Simulation summary

1. amorphous InGaZnO₄ cooled from the melt at 3 K/ps, Ga atom (bonded to 4 O; 2.70 Å from the defect) at interstitial H (charge -1; as H on metal; nearest metals In at 1.7 Å, Zn at 2.5 Å, Ga at 2.7 Å, Ga at 2.7 Å and Ga at 3.6 Å): r2SCAN meta-GGA (remark: such values missed their lab check; a learned potential made the glass; usually not the lowest form at this charge; includes a lasting rearrangement of the glass) quadrupole coupling C_Q of ⁷¹Ga 35.6 MHz, field-gradient asymmetry η 0.26